Crystal, Space group, System, Functional, Remark, Formation energy of H⁺ at hydrogen's donor level [eV]
Mg1 O2 Zn1, P4/mmm, H_i center, "derived from HSE06, and from a hydrogen-like model (on r2SCAN's band mass), and from the study of a defect (r2SCAN, against HSE06's band edges)", -, 3.34
Mg4 O7 Zn3, C2/m, H_i center, "derived from HSE06, and from the study of a defect (r2SCAN, against HSE06's band edges)", -, 3.42
O5 Sc2 Sr2, C2/m, H_i center, "derived from HSE06, and from the study of a defect (r2SCAN, against HSE06's band edges)", -, 1.42
Ba1 O4 Tm2, P-6, H_i center, "derived from HSE06, and from the study of a defect (r2SCAN, against HSE06's band edges)", 4f levels left out, 1.61
ScNbSi2O8, I-4m2, interstitial H, "derived from HSE06, and from the study of a defect (r2SCAN, against HSE06's band edges, with one trapped carrier's self-interaction removed), and from the study of a defect (r2SCAN, against HSE06's band edges)", -, 1.69
LiCa6LaTi8O24, Pm, interstitial H, "derived from HSE06, and from a hydrogen-like model (on r2SCAN's band mass), and from the study of a defect (r2SCAN, against HSE06's band edges)", -, 1.68
Rb3VO4, Pnma, interstitial H, "derived from HSE06, and from the study of a defect (r2SCAN, against HSE06's band edges)", -, 1.75
O7 Ta2 Zr1, Pnna, H_i center, "derived from HSE06, and from the study of a defect (r2SCAN, against HSE06's band edges)", -, 1.61
cadmium titanate, R3c, H_i center, "derived from HSE06, and from the study of a defect (r2SCAN, against HSE06's band edges)", -, 1.92
strontium germanate, P-1, H_i center, "derived from HSE06, and from the study of a defect (r2SCAN, against HSE06's band edges, with one trapped carrier's self-interaction removed), and from the study of a defect (r2SCAN, against HSE06's band edges)", -, 1.55
high-temperature barium metasilicate, -, H_i center, "derived from HSE06, and from the study of a defect (r2SCAN, against HSE06's band edges)", -, 1.99
Ga1 Ge1 Na1 O4, R3, H_i center, "derived from HSE06, and from the study of a defect (r2SCAN, against HSE06's band edges, with one trapped carrier's self-interaction removed), and from the study of a defect (r2SCAN, against HSE06's band edges)", -, 1.66